Simulation summary

WC predicts that Na₂TiWO₆ (space group P4/mmm) has a cell volume per atom of 11.6 Å³/atom.

DFT-r2SCAN gives Mn₂IrCoGe₂ (space group P6̄m2) (remark: doubtful) a cell volume per atom of 13.9 Å³/atom.

PET-OMAD-S (machine-learned potential) predicts that InGa₂N₃ (space group Cmc2₁) (-0.5% [100] uniaxial strain) has a cell volume per atom of 12.6 Å³/atom.

DFT-PBE gives ordered InAs₀.₂₅Sb₀.₇₅ (space group P4̄m2) a cell volume per atom of 34.7 Å³/atom.